Computed values

* Cr3Si in Pm-3n, -3% biaxial strain in the (111) plane: BLYP density of states within about 0.2 eV of the Fermi level 0.712 states/eV per atom, energy relative to the unstrained cell 29.93 meV/atom, mean in-plane stress, positive in tension -14.29 GPa
* Al2NbHf3C2 in #156: SOGGA density of states within about 0.2 eV of the Fermi level 0.328 states/eV per atom
* Al2ZnAuLa in #119: DFT (r2SCAN) density of states within about 0.2 eV of the Fermi level 0.372 states/eV per atom, Drude plasma energy (mean over directions) 5.380 eV, Drude plasma energy (in the basal plane) 5.216 eV, Drude plasma energy (along c) 5.694 eV, resistivity times mean free path, ρλ (mean over directions) 14.18 10⁻¹⁶ Ω m², resistivity times mean free path, ρλ (in the basal plane) 15.44 10⁻¹⁶ Ω m²
* Ge2STe3 in Cm, -0.8% biaxial strain in the (001) plane: PBEsol+D3 density of states within about 0.2 eV of the Fermi level 0.187 states/eV per atom